- first transition state in the aqueous cleavage of the Si-Si bond of SiF3-SiH2PH2 (a cluster model of phosphorus-doped silicon) by HF, 3 further explicit waters, etchant at 1 mol/L, associative path; at this point: Si-F forms, Si-O forms and H transfer: B3LYP-D4/C-PCM Si-Si distance (bond to the leaving group) 2.351 Å, magnitude of the imaginary frequency 171 cm-1